* Fe4Sn5Si3 in C2, #5: DFT-PBEsol mean atomic volume 18.4 Å³/atom